Relaxed structures from a DFT study of Zn at the coincidence interface of Mo(110) with β-Si3N4(0001)

They can include metastable forms and reference structures, such as a clean host or a free molecule. Learned potentials proposed many of the starting structures, and made any amorphous part.

A slab (Mo89N64Si48Zn), relaxed in r2SCAN with the first 43 atoms held:
202
Lattice="0 7.7175 0 -13.6428 0 0 0 0 36.51" pbc="T T F"
N -2.222 1.028 15.489
N -11.529 1.501 15.456
N -6.637 1.457 15.515
Si -1.19 2.458 15.539
N -9.056 4.964 15.523
N -4.761 5.199 15.489
N -13.46 5.405 15.544
Si -8.401 1.648 15.637
Si -4.013 3.615 15.604
N -2.261 3.849 15.639
Si -1.586 5.47 15.646
Si -10.848 7.625 15.613
Si -7.99 6.339 15.655
N -9.079 0.025 15.752
Si -12.052 2.371 16.849
Si -2.784 0.249 16.934
Si -5.623 1.343 16.92
N -0.108 2.521 16.851
Si -5.175 6.053 16.932
N -4.514 7.683 16.855
N -8.998 2.539 17.006
N -4.45 2.666 16.996
N -11.335 4.028 17.02
Si -9.538 4.213 17.011
Si -12.49 5.491 16.966
N -6.906 6.341 17.044
N -11.491 6.929 17.059
N -2.11 6.243 17.164
Mo -10.009 7.399 18.808
Mo -0.08 2.378 18.908
Mo -10.734 2.497 18.911
Mo -8.019 2.453 18.875
Mo -2.741 2.455 18.899
Mo -0.84 5.131 18.929
Mo -3.559 5.167 18.913
Mo -12.633 7.645 18.93
Mo -7.268 7.608 18.887
Mo -5.392 2.706 18.978
Mo -6.336 5.132 18.998
Mo -1.684 7.586 19.049
Mo -4.545 7.692 19.109
Mo -11.815 4.852 19.179
Mo -9.018 5.067 19.243
N -2.41 3.798 6.496
N -9.098 0.028 6.712
N -1.874 0.227 6.807
N -11.557 1.437 6.894
N -6.64 1.445 6.903
N -9.15 4.946 6.907
N -4.887 5.223 6.892
Si -10.786 0.058 7.144
Si -8.217 1.483 7.144
Si -3.953 3.921 7.078
N -0.085 5.213 7.129
Si -8.269 6.264 7.149
Si -1.35 6.429 7.172
Si -0.991 3.716 7.251
N -4.593 0.025 8.236
Si -5.609 1.452 8.236
Si -12.099 2.283 8.239
Si -5.3 6.111 8.23
Si -2.848 0.129 8.268
N -0.217 2.623 8.312
N -4.469 2.807 8.322
N -11.4 3.898 8.255
Si -9.632 4.082 8.262
N -11.386 6.698 8.349
N -8.932 2.447 8.363
Si -12.441 5.278 8.378
N -7.087 6.366 8.371
N -2.233 6.222 8.601
N -2.277 1.003 9.721
Si -1.247 2.4 9.743
N -2.27 3.823 9.748
N -9.124 0.024 9.76
N -11.675 1.43 9.753
N -6.596 1.494 9.769
Si -8.353 1.64 9.826
Si -4.067 3.678 9.781
N -9.121 4.884 9.784
N -4.856 5.257 9.765
N -13.418 5.353 9.848
Si -8.07 6.301 9.832
Si -10.895 7.574 9.831
Si -1.564 5.425 9.913
N -4.567 0.004 11.194
Si -2.807 0.184 11.186
Si -5.607 1.429 11.198
Si -12.131 2.286 11.191
N -0.251 2.417 11.191
N -4.536 2.83 11.228
N -11.396 3.889 11.228
Si -9.633 4.071 11.231
Si -5.298 6.114 11.199
N -8.873 2.476 11.256
Si -12.431 5.311 11.272
N -7.071 6.307 11.255
N -2.059 6.303 11.317
N -11.371 6.725 11.267
N -2.283 1.023 12.634
N -11.609 1.448 12.632
Si -1.235 2.44 12.64
N -4.817 5.254 12.648
N -9.089 0.031 12.724
N -6.601 1.466 12.652
Si -8.361 1.639 12.706
Si -4.037 3.669 12.676
N -2.274 3.86 12.685
N -9.106 4.912 12.672
N -13.426 5.346 12.71
Si -1.559 5.468 12.746
Si -8.046 6.323 12.714
Si -10.847 7.578 12.706
Si -12.103 2.324 14.049
N -4.564 0 14.108
Si -2.804 0.191 14.077
Si -5.608 1.426 14.087
N -0.224 2.45 14.062
N -8.862 2.483 14.147
N -4.523 2.81 14.117
N -11.38 3.932 14.144
Si -9.604 4.088 14.126
Si -12.423 5.352 14.132
Si -5.284 6.102 14.091
N -7.044 6.314 14.15
N -2.077 6.306 14.178
N -11.358 6.758 14.162
Mo -11.74 1.157 21.086
Mo -9.005 1.201 21.111
Mo -1.758 3.774 21.103
Mo -13.569 6.317 21.146
Mo -6.295 1.241 21.185
Mo -3.564 1.244 21.163
Mo -0.849 1.192 21.208
Mo -12.669 3.709 21.192
Mo -7.189 3.767 21.231
Mo -4.476 3.813 21.185
Mo -10.843 6.347 21.187
Mo -2.663 6.336 21.18
Mo -8.092 6.413 21.232
Mo -5.407 6.361 21.186
Mo -9.901 3.727 21.254
Mo -13.574 2.464 23.392
Mo -10.843 2.465 23.401
Mo -8.107 2.477 23.421
Mo -5.376 2.49 23.414
Mo -2.66 2.497 23.403
Mo -0.837 5.048 23.391
Mo -11.76 5.053 23.407
Mo -9.035 5.06 23.424
Mo -6.301 5.057 23.424
Mo -3.563 5.067 23.394
Mo -12.656 7.616 23.405
Mo -9.941 7.633 23.4
Mo -7.205 7.642 23.405
Mo -4.473 7.638 23.413
Mo -1.747 7.631 23.389
Mo -11.755 1.195 25.624
Mo -9.027 1.203 25.64
Mo -6.296 1.203 25.632
Mo -3.562 1.195 25.627
Mo -0.838 1.196 25.62
Mo -12.664 3.768 25.626
Mo -9.929 3.771 25.638
Mo -7.209 3.779 25.643
Mo -4.475 3.77 25.643
Mo -1.748 3.765 25.625
Mo -13.575 6.34 25.624
Mo -10.844 6.347 25.642
Mo -5.38 6.345 25.637
Mo -2.663 6.34 25.637
Mo -8.116 6.355 25.648
Mo -5.377 2.496 27.847
Mo -13.573 2.478 27.868
Mo -10.848 2.496 27.866
Mo -8.092 2.472 27.898
Mo -2.655 2.475 27.871
Mo -3.567 5.046 27.871
Mo -11.755 5.056 27.867
Mo -9.025 5.071 27.88
Mo -6.296 5.056 27.878
Mo -0.84 5.053 27.867
Mo -12.668 7.633 27.873
Mo -9.941 7.638 27.877
Mo -7.214 7.619 27.85
Mo -4.504 7.64 27.895
Mo -1.748 7.618 27.861
Mo -11.754 1.2 30.006
Mo -9.096 1.241 29.992
Mo -3.503 1.156 29.99
Mo -0.847 1.195 30.006
Mo -4.518 3.727 29.994
Mo -12.659 3.755 29.994
Mo -9.931 3.794 30.002
Mo -7.258 3.818 29.988
Mo -1.756 3.773 29.986
Mo -10.838 6.341 29.994
Mo -5.334 6.295 29.987
Mo -2.67 6.319 29.996
Mo -13.58 6.356 29.991
Mo -8.077 6.382 29.993
Zn -6.296 1.2 30.16

A slab (Mo90N64Si48Zn), relaxed in r2SCAN with the first 43 atoms held:
203
Lattice="0 7.7175 0 -13.6428 0 0 0 0 36.51" pbc="T T F"
N -2.222 1.028 15.489
N -11.529 1.501 15.456
N -6.637 1.457 15.515
Si -1.19 2.458 15.539
N -9.056 4.964 15.523
N -4.761 5.199 15.489
N -13.46 5.405 15.544
Si -8.401 1.648 15.637
Si -4.013 3.615 15.604
N -2.261 3.849 15.639
Si -1.586 5.47 15.646
Si -10.848 7.625 15.613
Si -7.99 6.339 15.655
N -9.079 0.025 15.752
Si -12.052 2.371 16.849
Si -2.784 0.249 16.934
Si -5.623 1.343 16.92
N -0.108 2.521 16.851
Si -5.175 6.053 16.932
N -4.514 7.683 16.855
N -8.998 2.539 17.006
N -4.45 2.666 16.996
N -11.335 4.028 17.02
Si -9.538 4.213 17.011
Si -12.49 5.491 16.966
N -6.906 6.341 17.044
N -11.491 6.929 17.059
N -2.11 6.243 17.164
Mo -10.009 7.399 18.808
Mo -0.08 2.378 18.908
Mo -10.734 2.497 18.911
Mo -8.019 2.453 18.875
Mo -2.741 2.455 18.899
Mo -0.84 5.131 18.929
Mo -3.559 5.167 18.913
Mo -12.633 7.645 18.93
Mo -7.268 7.608 18.887
Mo -5.392 2.706 18.978
Mo -6.336 5.132 18.998
Mo -1.684 7.586 19.049
Mo -4.545 7.692 19.109
Mo -11.815 4.852 19.179
Mo -9.018 5.067 19.243
N -2.41 3.802 6.499
N -9.098 0.029 6.714
N -1.876 0.227 6.809
N -11.558 1.438 6.896
N -6.641 1.446 6.905
N -9.151 4.947 6.909
N -4.889 5.223 6.894
Si -10.787 0.058 7.146
Si -8.218 1.484 7.146
Si -3.954 3.922 7.08
N -0.086 5.213 7.131
Si -8.269 6.264 7.152
Si -1.352 6.428 7.173
Si -0.992 3.717 7.253
N -4.594 0.026 8.238
Si -5.61 1.453 8.238
Si -12.1 2.283 8.241
Si -5.301 6.111 8.232
Si -2.849 0.13 8.27
N -0.218 2.624 8.313
N -4.469 2.807 8.323
N -11.401 3.899 8.257
Si -9.633 4.082 8.264
N -8.933 2.448 8.365
Si -12.442 5.278 8.38
N -7.088 6.367 8.374
N -11.387 6.699 8.351
N -2.234 6.222 8.603
N -2.277 1.004 9.723
Si -1.247 2.4 9.745
N -9.125 0.025 9.762
N -11.676 1.431 9.755
N -6.597 1.494 9.77
Si -8.353 1.641 9.828
Si -4.068 3.679 9.783
N -2.271 3.824 9.75
N -9.122 4.884 9.787
N -4.857 5.258 9.767
N -13.419 5.354 9.85
Si -8.071 6.301 9.834
Si -10.896 7.575 9.833
Si -1.565 5.426 9.915
N -4.567 0.004 11.196
Si -2.807 0.184 11.188
Si -5.607 1.429 11.2
Si -12.132 2.286 11.192
N -0.251 2.417 11.192
N -4.537 2.831 11.229
N -11.397 3.889 11.23
Si -9.633 4.071 11.232
Si -5.298 6.114 11.2
N -8.873 2.477 11.258
Si -12.432 5.311 11.274
N -7.071 6.308 11.257
N -2.06 6.304 11.319
N -11.371 6.725 11.269
N -2.283 1.023 12.635
N -11.609 1.448 12.633
Si -1.236 2.44 12.642
N -4.817 5.254 12.649
N -9.09 0.032 12.726
N -6.601 1.466 12.654
Si -8.361 1.639 12.707
Si -4.037 3.67 12.677
N -2.274 3.861 12.686
N -9.107 4.912 12.674
N -13.427 5.346 12.711
Si -1.56 5.468 12.747
Si -8.046 6.323 12.716
Si -10.847 7.578 12.707
N -4.565 0 14.109
Si -2.805 0.191 14.078
Si -5.608 1.426 14.088
Si -12.103 2.324 14.05
N -0.224 2.45 14.063
N -8.862 2.484 14.148
N -4.523 2.81 14.117
N -11.38 3.932 14.145
Si -9.604 4.088 14.127
Si -12.423 5.352 14.133
Si -5.284 6.102 14.091
N -7.044 6.315 14.151
N -2.078 6.306 14.179
N -11.358 6.758 14.163
Mo -11.741 1.158 21.087
Mo -9.004 1.203 21.11
Mo -1.758 3.778 21.106
Mo -13.567 6.319 21.149
Mo -6.295 1.241 21.183
Mo -3.561 1.246 21.163
Mo -0.847 1.194 21.207
Mo -12.668 3.71 21.193
Mo -7.188 3.771 21.232
Mo -4.474 3.814 21.183
Mo -10.84 6.348 21.19
Mo -2.661 6.339 21.179
Mo -8.094 6.414 21.232
Mo -5.403 6.361 21.188
Mo -9.902 3.726 21.253
Mo -13.572 2.466 23.394
Mo -10.839 2.471 23.405
Mo -8.105 2.481 23.423
Mo -5.372 2.494 23.409
Mo -2.655 2.498 23.403
Mo -11.759 5.057 23.411
Mo -9.027 5.066 23.429
Mo -6.299 5.059 23.419
Mo -3.564 5.067 23.401
Mo -0.834 5.05 23.394
Mo -12.654 7.621 23.405
Mo -9.942 7.639 23.399
Mo -7.203 7.645 23.4
Mo -4.473 7.64 23.412
Mo -1.746 7.632 23.393
Mo -11.754 1.198 25.629
Mo -9.02 1.203 25.64
Mo -6.292 1.205 25.641
Mo -3.561 1.204 25.63
Mo -0.835 1.201 25.626
Mo -12.66 3.77 25.633
Mo -9.934 3.77 25.634
Mo -7.201 3.777 25.643
Mo -4.474 3.777 25.639
Mo -1.744 3.771 25.627
Mo -13.573 6.345 25.633
Mo -10.84 6.349 25.638
Mo -2.655 6.345 25.628
Mo -8.116 6.351 25.646
Mo -5.381 6.354 25.64
Mo -13.57 2.486 27.873
Mo -10.834 2.487 27.874
Mo -8.115 2.489 27.877
Mo -5.381 2.486 27.876
Mo -2.661 2.488 27.869
Mo -11.747 5.066 27.859
Mo -9.023 5.066 27.881
Mo -6.29 5.06 27.882
Mo -3.557 5.052 27.878
Mo -0.84 5.065 27.868
Mo -12.658 7.628 27.867
Mo -9.943 7.64 27.882
Mo -7.206 7.635 27.883
Mo -4.474 7.628 27.876
Mo -1.754 7.625 27.86
Mo -9.025 1.21 30.014
Mo -6.292 1.199 30.005
Mo -3.575 1.207 30.012
Mo -0.86 1.165 29.988
Mo -12.634 3.813 29.989
Mo -9.921 3.769 30.012
Mo -7.203 3.778 30.005
Mo -4.469 3.768 30.011
Mo -1.743 3.769 30.047
Mo -13.571 6.346 30.008
Mo -8.115 6.35 30.007
Mo -5.383 6.343 30.007
Mo -2.66 6.341 29.998
Mo -10.837 6.358 30.003
Mo -11.756 1.209 30.052
Zn -13.574 2.492 32.011
